Computed values

Task: estimate the Boltzmann transport with scattering in proportion to the density of states (r²SCAN's bands fitted to HSE06's, with spin-orbit coupling) result for Bi4 Pb6 Se2 Sn1 Te11 (P-1) (temperature: 600, bands: hse06).
Answer: undoped Seebeck coefficient at 600 K (scattering rate proportional to the DOS) -315 uV/K

Q: What does Boltzmann transport with scattering in proportion to the density of states (r²SCAN's bands fitted to HSE06's, with spin-orbit coupling) give for Bi1 Sb3 Te6 (R-3m) (temperature: 600, bands: hse06)?
A: The undoped Seebeck coefficient at 600 K (scattering rate proportional to the DOS) is -14 uV/K.

Q: What does scattering in proportion to the density of states in r²SCAN with spin-orbit coupling give for Hf1 S1 Te1 (P2/m) (temperature: 600)?
A: The undoped Seebeck coefficient at 600 K (scattering rate proportional to the DOS) is 100 uV/K.

Q: What does Boltzmann transport with scattering in proportion to the density of states (r²SCAN's bands fitted to HSE06's, with spin-orbit coupling) give for Pb1 Te3 Tl4 (I4/mcm) (temperature: 600, bands: hse06)?
A: The undoped Seebeck coefficient at 600 K (scattering rate proportional to the DOS) is -73 uV/K.